Simulation summary

the reaction MoO2Br2* + Si* → MoO2Br* + SiBr* on Si-terminated Mo3Si(110) precovered with 17.7 Si per nm², 1.35 nm² cell by rev-vdW-DF2 (remark: this method puts whole depositions too far uphill; the surface itself rearranges; an adsorbed state may be short-lived; the search may have missed a lower arrangement of the layer) -> energy change of the surface reaction, each species adsorbed on its own -0.59 eV
surface reaction Si3H8(ads) → SiH3SiHSiH3(ads) + H(ads) on Ni/Si-terminated NiSi(111) initially covered with PF3 at 2.6 per nm², 1.16 nm² cell by r2SCAN+rVV10//rev-vdW-DF2 (remark: not checked against measurements; an adsorbed state may be short-lived) -> energy change of the surface reaction, each species adsorbed on its own -1.52 eV
reaction AlH2(EtCp)* → AlH2* + (EtCp)* on Al-terminated NiAl(100) by r2SCAN+rVV10//rev-vdW-DF2 (remark: this method puts whole depositions too far uphill; an adsorbate's ring lies on the surface, and has nearly left its metal) -> energy change of the surface reaction, each species adsorbed on its own -0.53 eV
the reaction H2O* → OH* + H* on Ir(111) precovered with 1.9 (Cp) per nm², 1.61 nm² cell by r2SCAN+rVV10//rev-vdW-DF2 (remark: not checked against measurements; the layer rearranges into a lower form than its reference; the layer has a lower arrangement that the search missed) -> energy change of the surface reaction, each species adsorbed on its own -0.10 eV
reaction Rh(EtCp)* + O* → Rh* + cyclo[C(CH2CH3)CH(O)CHCHCH]* on Rh(100) by r2SCAN+rVV10//rev-vdW-DF2 (remark: this method puts whole depositions too far uphill) -> energy change of the surface reaction, each species adsorbed on its own 0.45 eV
H2* → 2 H* on Al/Rh-terminated RhAl(110) with 6.9 Cl atoms per nm² preadsorbed, 1.01 nm² cell by r2SCAN+rVV10//rev-vdW-DF2 (remark: not checked against measurements) -> energy change of the surface reaction, each species adsorbed on its own -0.54 eV
CH3* scission to CH2* + H* on Si-terminated PtSi (011) (axis convention b < a < c) precovered by 15.8 Si nm⁻², 1.58 nm² cell by RPBE//rev-vdW-DF2 (remark: not checked against measurements; the surface itself rearranges; the layer rearranges into a lower form than its reference; an adsorbed state may be short-lived; the search may have missed a lower arrangement of the layer) -> energy change of the surface reaction, each species adsorbed on its own 0.42 eV
amorphous-phase LaAlO3, reaction Al-O + HCl → Al-Cl + H-O of one molecule with one Al-O bond, lowest found in a search over such bonds by rev-vdW-DF2 on r2SCAN+rVV10 geometries (remark: the same calculation in r2SCAN+rVV10 missed its lab check on reaction energies; a learned potential made the glass; the search is unsure in glasses with a metal; the attacked bond doesn't fully break) -> overall reaction energy from the free gas molecule and guest-free glass to the product (negative if downhill) -1.36 eV